Simulation summary

## Sn substitution for Si at the (112)[11̄0] symmetric tilt GB in C11b-type MoSi₂, replacing the most tightly squeezed silicon atom, one solute atom for every 0.82 nm²
DFT-r2SCAN results
remark: not checked against measurements
E_seg relative to a substitutional site in bulk MoSi₂ (negative if bound): 0.38 eV

## Cu (Fm-3m), cleavage through a sheet of interstitial B in the (111) plane, 4.52 B per nm² or 1 per 4 primitive cells of the plane, neutral cell, cut between atomic planes 2.06 Å apart
DFT-r2SCAN results
normal traction Tn at rigid opening δ = 0.25 Å: 18.3 GPa
normal traction Tn at rigid opening δ = 0.45 Å: 23.5 GPa
normal traction Tn at rigid opening δ = 0.58 Å: 24.2 GPa
normal traction Tn at rigid opening δ = 0.65 Å: 24.0 GPa
normal traction Tn at rigid opening δ = 0.9 Å: 21.4 GPa
normal traction Tn at rigid opening δ = 1.4 Å: 13.3 GPa

## isomerization of the cyclic adsorbate cyclo[CCHCHCHCH]* to ring-opened CHCHCHCHC* on Ir(211)
optB88-vdW//rev-vdW-DF2 results
remark: the same calculation in rev-vdW-DF2 missed its lab check
Ea from the adsorbed reactant: 1.13 eV

## gas-phase dissociative electron attachment e⁻ + CH2=CHCN → C2H3⁻ + CN, parent molecule: acrylonitrile
CCSD(T)//ωB97X-D3(BJ) results
remark: not checked against measurements
thermodynamic energy threshold E_thr at 0 K: 4.94 eV

## non-crystalline Hf₂Si₂O₅N₂, reaction Hf-O + H2O → Hf-OH + H-O of one molecule with one Hf-O bond, attack on Hf (linked to 4 O, 2 N) with O leaving (linked to 1 Si, 2 Hf, at 97° and 100° to the breaking bond), for one representative linkage of 2.11 Å
transition-state theory on r2SCAN+rVV10 results
remark: not checked against measurements; a learned potential made the glass; other bonds change too; may be several orders of magnitude too high; the search is unsure in glasses with a metal; includes the molecule's move from another atom, where it may react more easily; rough, as the saddle's unstable mode wasn't resolved; the attacked bond doesn't fully break; a higher saddle may lie on the way; no tunnelling or back reaction
log₁₀ k (k in s⁻¹, from the reactant complex, 25 °C): -16.9

## La substituting for Zr at the 180° domain wall on (100) in ferroelectric orthorhombic (Pca2_1) ZrO₂, with the tetragonal pattern reversed and the polar layers in register, charge -1, defect at (0, 0, 0) of the non-polar parent's cell, one defect per 51 Å² of wall, wall moving with oxygen crossing the cation plane
r2SCAN on r2SCAN+rVV10 geometries results
remark: not checked against measurements; uncorrected for its images' field, which can attract the wall
easier-direction activation barrier for a domain-wall step across the defect: 0.021 eV
barrier to the wall stepping through the defect in the less favorable direction: 0.276 eV
maximum cumulative energy rise as the domain wall passes the defect, easier direction: 0.438 eV
overall energy barrier for the domain wall to pass the defect, harder direction: 0.500 eV

## a-InGaZnO₄ (cooling rate 270 K/ps), O atom (bonded to 1 In and 2 Ga at 1.85 to 2.11 Å), defect-free, melt-quenched sample 8
DFT-r2SCAN results
remark: such values missed their lab check; a learned potential made the glass
electric quadrupole coupling constant C_Q of the O-17 nucleus: 5.30 MHz
ηQ: 0.12

## RhZn (Pm-3m), (111) top surface, current in that plane and perpendicular to [10-1], single crystal with fully diffuse surfaces
r2SCAN + a Boltzmann size-effect model results
remark: not checked against measurements; its bulk resistivity comes from a calculation that missed its lab check
line resistivity at 295 K (5 nm CD, aspect ratio 1): 17.6 μΩ-cm
line resistivity at 295 K (10 nm CD, aspect ratio 1): 11.2 μΩ-cm
line resistivity at 295 K (20 nm CD, aspect ratio 1): 7.78 μΩ-cm

## gas-phase conversion of WCl₆ to W(CH₃O)Cl₅ via protonolysis by CH₃OH with release of HCl
ωB97X-D3(BJ) (ωB97X-V for some structures) results
entropy change from separated reactants to the transition state on the singlet potential energy surface at 298 K and 1 bar: -149.9 J/(mol K)
ZPE correction to the singlet barrier height measured from the isolated reactants: -7.7 kJ/mol

## amorphous Ga-Zn oxide (Ga:Zn = 1:2), Zn atom (neighbours O at 1.86, 1.93 and 1.94 Å; nearest metal Ga at 2.84 Å; 2.45 Å from the defect) at an O vacancy (charge +1; the missing O was bonded to 4 Zn; nearest metals Zn at 1.8 Å, Zn at 2.4 Å, Zn at 2.5 Å, Zn at 2.5 Å and Ga at 3.2 Å)
HSE06 on r2SCAN geometries results
remark: not checked against measurements; a learned potential made the glass; the isotropic part lacks core polarization; this form is never the stable one in HSE06
isotropic ⁶⁷Zn hyperfine coupling constant: 24.6 MHz
smallest-magnitude principal value of the ⁶⁷Zn hyperfine tensor: 22.3 MHz
intermediate-magnitude principal component of the zinc-67 hyperfine interaction: 22.8 MHz
principal value of A(⁶⁷Zn) with the largest magnitude: 28.6 MHz

## the gas-phase protolysis ZrCl4 + H2O2 → Zr(OOH)Cl3 + HCl
PW6B95-D3(BJ)//ωB97X-D3(BJ) results
remark: the same calculation in ωB97M-V missed its lab check on activation energies; the saddle lies below the separated products
enthalpy of the singlet transition state relative to the separated reactants at 298 K: 1.4 kJ/mol

## interstitial N at the coincidence interface of tetragonal MoSi2(110) with Ta-terminated WC-type TaN(0001), one solute atom per 0.71 nm², matched at 4:9 surface cells, rotated by 0.1°, TaN strained by 2.8% and 2.5%
RPBE results
remark: the same calculation in r2SCAN missed its lab check; an idealized interface, with no sites tried inside the TaN; the conductor would break within itself first
solute-induced change in the work of separation per solute atom in the Rice-Wang model, solute on the TaN side after fracture (negative = embrittling): -1.73 eV

## 3C-SiC (F-43m), Nb on Si's site, charge +1, no free-carrier scattering, 1e20 defects/cm³
PBEsol (partly with r2SCAN force constants) + T-matrix and Boltzmann transport results
remark: the same calculation in r2SCAN missed its lab check on dopants that give free carriers; the defect's scattering is probably a little low; from a small supercell, whose images affect the defect strongly
average rate of phonon scattering by defects at 2 THz: 0.83 ns⁻¹
average rate of phonon scattering by defects at 3 THz: 7.1 ns⁻¹
average rate of phonon scattering by defects at 4 THz: 70 ns⁻¹
average rate of phonon scattering by defects at 6 THz: 200 ns⁻¹
average rate of phonon scattering by defects at 8 THz: 100 ns⁻¹
average rate of phonon scattering by defects at 12 THz: 73 ns⁻¹

## rearranged form of amorphous Si3N4 with NH2 and NH, after adsorbing 1.7 HF per nm², removal of one surface atom as NH3(g), 1.16 nm² cell
rev-vdW-DF2//r2SCAN+rVV10 results
remark: not checked against measurements; a rebuilt layer, which a real surface needn't reach; an upper bound; one patch of a glass that a learned potential made
E_removal (easiest site found, any ligands from the surface): 1.74 eV

## TiSi₂(001) (Strukturbericht C54, clean surface), C atom (bonded to H, 2 C and Mg, and to Ti of the surface) of intact adsorbed MgCp2, adsorption density 0.64 nm⁻²
r2SCAN ΔSCF on r2SCAN+rVV10 geometries results
remark: not checked against measurements; the thin slab distorts; the surface is metastable, as it has a lower form; partly dissociated, with a bond stretched by over 18%
core-level C 1s binding-energy shift (relative to C bonded to H, 2 C and Mg in gaseous MgCp2, after adding the adsorbate-free surface's work function): -1.75 eV
initial-state part of the C 1s shift (relative to C bonded to H, 2 C and Mg in gaseous MgCp2, after adding the adsorbate-free surface's work function): 0.48 eV
final-state (screening) part of the C 1s shift (relative to C bonded to H, 2 C and Mg in gaseous MgCp2, after adding the adsorbate-free surface's work function): -2.23 eV

## isolated copper adatom on an unsupported 2H-MoS₂ monolayer
r2SCAN+rVV10 results
remark: not checked against measurements
binding energy of the free neutral atom to the sheet (positive if bound): 1.79 eV

## Si(100)-(2×1), with one F on each dimer atom, etch step F2(g) → F (on a further Si and a further Si) + F (on the site's neighbour Si), with the surface's Si-Si parted (the first reaction of F2 near the C-Si back bond of (*Si)2(*SiF)CF; C in place of the reacting Si atom), 1.18 nm² cell
RPBE//r2SCAN+rVV10 results
remark: r2SCAN+rVV10 missed its lab check on barriers; another bond may react more easily
activation barrier relative to the adsorbed reactants: 0.11 eV
relative TS energy (separated reactants = 0): 0.37 eV
energy barrier for the reverse reaction: 5.45 eV
overall reaction barrier, taken as the greatest climb from any state to one after it: 0.37 eV

## gas-phase ion-pair formation e⁻ + GeH2(py) → GeH2⁻ + pyridine⁺ + e⁻, py: pyridine
CCSD(T)//ωB97X-D3(BJ) results
remark: not checked against measurements
thermodynamic energy threshold E_thr at 0 K: 9.19 eV

## lithium–iridium neutral-atom pair in isolation, pair energy minus the sum of the isolated-atom energies, lowest state found
scalar-relativistic CCSD(T) results
remark: not checked against measurements
V(r = 0.4 Å): 715.1 eV
V(r = 0.45 Å): 510.5 eV
V(r = 0.5 Å): 371.2 eV
V(r = 0.6 Å): 206.2 eV

## rock-salt TiN (Fm3̄m, No. 225), after r2SCAN structural relaxation
PBEsol + Boltzmann transport with a constant mean free path results
remark: the same calculation in r2SCAN missed its lab check
normal Hall coefficient at 295 K (low field, negative for n-type conduction): -0.874 ×10⁻¹⁰ m³/C

## H substituting for O in a stack of amorphous SiO₂ sandwiched between TiN(001) electrodes, with 1.7 nm⁻² of excess O, d = 2.0 Å from the electrode's outermost plane, interface 1, 2 Si + 1 Ti coordination, 8.6×10¹³ cm^-2
DFT-HSE06 results
remark: one site in one model; not checked against measurements
defect formation energy at the electrode Fermi level, referenced to H₂ and O₂ molecules: 5.07 eV

## RuSb (Pnma), averaged over orientations, single crystal with fully diffuse surfaces
r2SCAN with spin–orbit coupling + a Boltzmann size-effect model results
remark: not checked against measurements; its bulk resistivity comes from a calculation that missed its lab check
electrical resistivity as a 5 nm thin film at 295 K: 86.2 μΩ-cm
electrical resistivity as a 10 nm thin film at 295 K: 78.7 μΩ-cm
electrical resistivity as a 20 nm thin film at 295 K: 75.2 μΩ-cm
electrical resistivity as a 50 nm thin film at 295 K: 73.2 μΩ-cm

## coherently strained Hf film on bare TiC(100)
RPBE results
remark: the same calculation in r2SCAN+rVV10 missed its lab check on wetting
ΔE per atom for adding monolayer 1 from unstrained bulk metal (< 0 for wetting): 0.22 eV
formation energy per atom of monolayer 2 relative to the unstrained bulk metal: -0.21 eV
formation energy per atom of monolayer 3 relative to the unstrained bulk metal: 0.16 eV
difference in surface energy between the 1 ML-covered and clean substrate, film atoms referenced to the bulk metal: 0.38 J/m^2
adsorption energy per atom of the first monolayer, free-atom reference (positive = exothermic): 5.67 eV

## gas-phase reaction Se(SMe)2 → Se(SMe) + SMe
ωB97M-V//PBE0-D3(BJ) results
remark: not checked against measurements
BDE at 298 K: 204.4 kJ/mol
reaction Gibbs energy, ΔrG, at T = 298 K and p = 1 bar: 154 kJ/mol
reaction Gibbs energy, ΔrG, at T = 500 K and p = 1 bar: 119 kJ/mol
reaction Gibbs energy, ΔrG, at T = 700 K and p = 1 bar: 84 kJ/mol